Calculated properties

compound	system	method	result
α-cristobalite SiO2(101) with 4.9 single silanols per nm²	band of the O-H stretch of weakly hydrogen-bonded OH bonded to Si (one mode per cell) at the reacting site before the step O-MoOCl3* + H2S → O-MoOCl2(SH)* + HCl (earlier: MoOCl4 binds at O-H and loses Cl as HCl), 1.6 nm² cell	r2SCAN+rVV10	average length of the bonds undergoing the stretching vibration 0.962 Å; Cartesian force constant of the bonded pair projected onto the bond axis 49.3 eV/Å²; HB length (H...Cl) 2.69 Å
clean Ru(0001) surface	band of the antisymmetric Ru-O stretch of O bonded to C and three Ru (mixed with the skeletal bend at Ru bonded to O and 9 Ru; 2 modes per cell) at the reacting site before the step OMe* → H2C=O* + H* (earlier: OMe is adsorbed alone), 1.0 nm² supercell	PBEsol	average length of the bonds undergoing the stretching vibration 2.137 Å